Calculated properties

| Crystal | Space group | System | Method | Result |
|---|---|---|---|---|
| Sr2CuO2I | R-3m | -1.6% biaxial strain in the (0001) plane | WC | mean atomic volume 22.9 Å³ per atom |
| Al5N2As3 | R3m, rhombohedral | - | PET-OMat-S (machine-learned potential) | heat of formation -0.46 eV per atom |
| Ti2WHf3 | P4/mmm, tetragonal | - | r²SCAN | DOS near E_F (about ±0.2 eV) 1.688 states/eV per atom |
| NaCuI6 | P-1, triclinic | - | PET-OMAD-S (machine-learned potential) | heat of formation -0.50 eV per atom |